* α-cristobalite SiO<sub>2</sub>(101) with 4.9 single Si-OH groups per nm², reaction O-H* + SiMe3(NHSiMe3) → O-SiMe3* + SiMe3(NH2) (first ligand exchange), lateral cell area of 1.63 nm²: HSE06-D3(BJ)//r2SCAN+rVV10 (remark: r2SCAN+rVV10 missed its lab check on barriers) E<sub>a</sub> (relative to the adsorbed state) 0.87 eV, energy of the transition state above the separated reactants -0.14 eV, energy barrier of the reverse surface reaction, from adsorbed products 1.25 eV, overall energy barrier including desorption (largest rise from any state to a later one) 0.87 eV
* Rh(CH<sub>2</sub>CHCH<sub>2</sub>)<sub>2</sub>(CH<sub>2</sub>CHCH) on the (111) surface of rhodium: RPBE//rev-vdW-DF2 (remark: the same calculation in rev-vdW-DF2 missed its lab check) formation energy relative to Rh(s), CH<sub>4</sub>(g) and H<sub>2</sub>(g) 10.92 eV
* amorphous In-Ga-Zn oxide (In:Ga:Zn = 1:4:1), Ga atom (neighbours O at 1.87, 1.89 and 1.90 Å; nearest metal Ga at 3.06 Å; 1.75 Å from the defect) with the most spin in its sphere at an O vacancy (charge +1; the missing O was bonded to 1 In and 2 Ga; nearest metals Ga at 1.8 Å, Ga at 2.0 Å, In at 3.1 Å, Ga at 3.2 Å and Zn at 3.3 Å): LAK on r2SCAN geometries (remark: not checked against measurements; a learned potential made the glass; the isotropic part lacks core polarization; this form is never the stable one in HSE06) isotropic average Tr(A)/3 of the ⁶⁹Ga hyperfine tensor 2833 MHz, smallest-magnitude principal value of the ⁶⁹Ga hyperfine tensor 2759 MHz, ⁶⁹Ga HFC tensor principal value of intermediate magnitude 2760 MHz, ⁶⁹Ga HFC tensor principal value of greatest magnitude 2981 MHz
* InGaZnO<sub>4</sub> quenched into the amorphous state at 270 K ps⁻¹, O atom (bonded to 2 In and 1 Ga; 3.64 Å from the defect) at an O vacancy (charge +2; the missing O was bonded to 2 In and 1 Ga; nearest metals Ga at 2.1 Å, In at 2.4 Å, In at 2.8 Å, Ga at 3.5 Å and In at 3.8 Å): HSE06 on r2SCAN geometries (remark: such values missed their lab check; a learned potential made the glass; includes a lasting rearrangement of the glass) ¹⁷O quadrupolar coupling constant C_Q 5.29 MHz
* O-precovered Mo(110) (8.0 × 10¹⁴ O cm⁻²): H<sub>2</sub>* → 2 H*, lateral cell area: 1.12 nm²: optB88-vdW//rev-vdW-DF2 (remark: the same calculation in rev-vdW-DF2 missed its lab check on clean surfaces' barriers; getting through the layer probably has a higher barrier) E<sub>a</sub> from the adsorbed reactant 0.06 eV, reverse activation barrier from the separately adsorbed products 0.78 eV, energy of the activated complex relative to the reactant in the gas phase -0.04 eV
* cubic Li<sub>2</sub>AuSb (space group F-43m, #216), relaxed using the r2SCAN functional: LAK (remark: the lattice has imaginary phonons at 295 K in one or more functionals) product of bulk resistivity and electron mean free path, ρ₀λ, for constant mean free path 135 ×10⁻¹⁶ Ω m²
* SiN(C(CH<sub>3</sub>)(NCH(CH<sub>3</sub>)<sub>2</sub>))(CH(CH<sub>3</sub>)<sub>2</sub>)/CoSi(100) (Co/Si-terminated): rev-vdW-DF2 (remark: this method missed its lab check) E<sub>form</sub> using CH<sub>4</sub>, NH<sub>3</sub>, SiH<sub>4</sub> and H<sub>2</sub> gases as references 4.83 eV
* beta-Si<sub>3</sub>N<sub>4</sub> (space group P6<sub>3</sub>/m, #176), (P<sub>Si</sub>–v<sub>N</sub>) defect complex, charge -3, spin 1/2, on the N site with 3 Si at a mean 1.74 Å, about Cs symmetry, nucleus: Si with 4 N at 1.62 to 1.77 Å, 3.41 Å from the atom with the most spin: DD-PBE0 on HSE06 geometries (remark: its atoms moved far from the named sites) atomic spin population (Voronoi partitioning) -0.001 electrons